{"formula": "H elimination from adsorbed Rh(hfac)(CO)2, Rh(hfac)(CO)2* → Rh(CF3C(O)CC(CF3)O)(CO)2* + H*, on Rh(111) at a NH precoverage of 5.7 nm⁻²", "case": "1.57 nm² cell, hfac: hexafluoroacetylacetonate", "xc": "harmonic transition-state theory on rev-vdW-DF2", "remark": "this method missed its lab check on clean surfaces' barriers; the barrier may be too high, as the path starts above the reactants' lowest state; may be too fast, as any rise to the separated fragments isn't counted", "log10 of the forward rate constant in s⁻¹ (200 °C)": -7.0, "log10 of the forward rate constant in s⁻¹ (300 °C)": -3.6, "log10 of the forward rate constant in s⁻¹ (400 °C)": -1.2, "log10 of the reaction probability per collision from the gas (300 °C, if the layer doesn't block it)": 0.0}
{"formula": "Si2Cl6* → SiCl2SiCl3* + Cl* on Ni/Si-terminated NiSi(111) with 1.9 Me-amd per nm²", "case": "1.54 nm² cell, Me-amd: N,N'-dimethylacetamidinate", "xc": "harmonic transition-state theory on optB88-vdW//rev-vdW-DF2", "remark": "the same calculation in rev-vdW-DF2 missed its lab check on clean surfaces' barriers; the search may have missed a lower arrangement of the layer; may be too fast, as any rise to the separated fragments isn't counted", "log10 of the forward rate constant in s⁻¹ (200 °C)": 7.8, "log10 of the forward rate constant in s⁻¹ (300 °C)": 8.7, "log10 of the forward rate constant in s⁻¹ (400 °C)": 9.3, "log10 of the reaction probability per collision from the gas (300 °C, if the layer doesn't block it)": -0.7}
{"formula": "elementary step Ti(CH3)Cl3(ads) + SiCl3(ads) → Ti(CH3)Cl2(ads) + SiCl4(ads) on Si/Ti-terminated C54 TiSi2(131) (a < b < c axis setting)", "xc": "harmonic transition-state theory on optB88-vdW//rev-vdW-DF2", "remark": "the same calculation in rev-vdW-DF2 missed its lab check on barriers; the saddle has no imaginary mode on a rigid slab", "log10 of the forward rate constant in s⁻¹ (200 °C, per site at unit coverages)": -2.8, "log10 of the forward rate constant in s⁻¹ (300 °C, per site at unit coverages)": 0.1, "log10 of the forward rate constant in s⁻¹ (400 °C, per site at unit coverages)": 2.1, "log10 of the backward rate constant in s⁻¹ (300 °C, per site at unit coverages)": 12.4}
{"formula": "reaction Al(N(CH3)2)(iPr-amd)* → Al(iPr-amd)* + N(CH3)2* on Al/Cu-terminated η2-CuAl(001) (axes b < c < a)", "case": "iPr-amd: N,N'-diisopropylacetamidinate", "xc": "harmonic transition-state theory on rev-vdW-DF2", "remark": "this method missed its lab check on barriers", "log10 of the forward rate constant in s⁻¹ (200 °C)": 3.2, "log10 of the forward rate constant in s⁻¹ (300 °C)": 5.2, "log10 of the forward rate constant in s⁻¹ (400 °C)": 6.5, "log10 of the backward rate constant in s⁻¹ (300 °C, per site at unit coverages)": 8.8}
{"formula": "the reaction CHCHN* → C2H2* + N* on Co/Si-terminated CoSi2(110)", "xc": "harmonic transition-state theory on rev-vdW-DF2", "remark": "this method missed its lab check on barriers", "log10 of the forward rate constant in s⁻¹ (200 °C)": -1.8, "log10 of the forward rate constant in s⁻¹ (300 °C)": 0.9, "log10 of the forward rate constant in s⁻¹ (400 °C)": 2.7, "log10 of the backward rate constant in s⁻¹ (300 °C, per site at unit coverages)": 4.3}
{"formula": "reaction Mo((CH3)3CN)2Cl2* → Mo((CH3)3CN)Cl2* + (CH3)3CN* on Mo(110) precovered with 11.4 O per nm²", "case": "simulation cell of 1.75 nm² in the surface plane", "xc": "harmonic transition-state theory on RPBE//rev-vdW-DF2", "remark": "the layer rearranges into a higher form than its reference, and a lower one may exist; it may split as it lands; the layer has a lower arrangement that the search missed; may be too fast, as any rise to the separated fragments isn't counted; the reactant is unbound in this method, so this means little", "log10 of the forward rate constant in s⁻¹ (200 °C)": 5.1, "log10 of the forward rate constant in s⁻¹ (300 °C)": 6.5, "log10 of the forward rate constant in s⁻¹ (400 °C)": 7.6}
{"formula": "reaction IrO(EtCp)* → IrO* + (EtCp)* on Ir(111)", "xc": "harmonic transition-state theory on RPBE//rev-vdW-DF2", "remark": "an adsorbate's ring lies on the surface, and has nearly left its metal; a much lower path may exist; DFT didn't follow the whole path", "log10 of the forward rate constant in s⁻¹ (200 °C)": -2.6, "log10 of the forward rate constant in s⁻¹ (300 °C)": 0.0, "log10 of the forward rate constant in s⁻¹ (400 °C)": 1.9}
{"formula": "dissociation of adsorbed SiH3CH3 into adsorbed SiH2CH3 and H on the Br-covered, Si-terminated Mo3Si(110) surface (7.4 Br nm⁻²)", "case": "simulation cell of 1.35 nm² in the surface plane", "xc": "harmonic transition-state theory on rev-vdW-DF2", "remark": "this method missed its lab check on clean surfaces' barriers; the layer rearranges into a higher form than its reference, and a lower one may exist", "log10 of the forward rate constant in s⁻¹ (200 °C)": 1.3, "log10 of the forward rate constant in s⁻¹ (300 °C)": 2.9, "log10 of the forward rate constant in s⁻¹ (400 °C)": 4.1, "log10 of the backward rate constant in s⁻¹ (300 °C, per site at unit coverages)": 7.3, "log10 of the reaction probability per collision from the gas (300 °C, if the layer doesn't block it)": -10.0}
{"formula": "Al(C2H5)F2* dissociation into AlF2* and C2H5* on the Al/Ru-terminated RuAl(110) surface", "xc": "harmonic transition-state theory on rev-vdW-DF2", "remark": "this method missed its lab check on barriers", "log10 of the forward rate constant in s⁻¹ (200 °C)": 12.4, "log10 of the forward rate constant in s⁻¹ (300 °C)": 12.5, "log10 of the forward rate constant in s⁻¹ (400 °C)": 12.5, "log10 of the backward rate constant in s⁻¹ (300 °C, per site at unit coverages)": 10.1, "log10 of the reaction probability per collision from the gas (300 °C)": 0.0}
{"formula": "breakdown of RuO(CH2CHCHCH2) already adsorbed on ruthenium (10-15) into RuO* and CH2CHCHCH2*", "xc": "harmonic transition-state theory on RPBE//rev-vdW-DF2", "remark": "a bond is so stretched that an adsorbate may be little more than its pieces", "log10 of the forward rate constant in s⁻¹ (200 °C)": 10.4, "log10 of the forward rate constant in s⁻¹ (300 °C)": 10.8, "log10 of the forward rate constant in s⁻¹ (400 °C)": 11.1}
{"formula": "CH2CCH2O(ads) → CHCCH2O(ads) + H(ads) on the Co(0001) surface", "xc": "harmonic transition-state theory on optB88-vdW//rev-vdW-DF2", "remark": "the same calculation in rev-vdW-DF2 missed its lab check on barriers", "log10 of the forward rate constant in s⁻¹ (200 °C)": 10.0, "log10 of the forward rate constant in s⁻¹ (300 °C)": 10.5, "log10 of the forward rate constant in s⁻¹ (400 °C)": 10.8, "log10 of the backward rate constant in s⁻¹ (300 °C, per site at unit coverages)": 5.2}
{"formula": "dissociation of adsorbed SiH4 into SiH3* and H* on Si-terminated TaSi2(10-12) bearing 3.9 N(CH3)2 per nm²", "case": "simulation cell of 1.53 nm² in the surface plane", "xc": "harmonic transition-state theory on optB88-vdW//rev-vdW-DF2", "remark": "the same calculation in rev-vdW-DF2 missed its lab check on clean surfaces' barriers; the layer rearranges into a higher form than its reference, and a lower one may exist", "log10 of the forward rate constant in s⁻¹ (200 °C)": 12.8, "log10 of the forward rate constant in s⁻¹ (300 °C)": 12.9, "log10 of the forward rate constant in s⁻¹ (400 °C)": 13.0, "log10 of the reaction probability per collision from the gas (300 °C, if the layer doesn't block it)": -2.8}